Simulation summary

Calculations on BaTiV2O8 (C2/m, No. 12) with PBEsol yield an ε_s of 23.1.
With r2SCAN+D3(BJ)-ATM, we obtain for Rb2KTeH (P4/mmm, No. 123) (+3% uniaxial strain parallel to [100]) an ε_s of 12.0.
Calculations on KMgRhCl6 (P312, No. 149) with r2SCAN yield an ε_s of 5.2.
With r2SCAN, we obtain for SeO2 (P212121) an ε_s of 9.5.
Calculations on Cs2Li4Br5Cl (I-42m, No. 121) with r2SCAN yield an ε_s of 5.7.
Calculations on wurtzite MgSe (P63mc) (-0.75% biaxial strain in the (11-20) plane) with PBEsol yield an ε_s of 7.3.
With PBEsol, we obtain for BaCdO2 (Pnma, No. 62) (same cell size and shape as SrCdO2) an ε_s of 14.0.
With PBEsol, we obtain for SrGeNb2O8 (C2/m, No. 12) an ε_s of 9.9.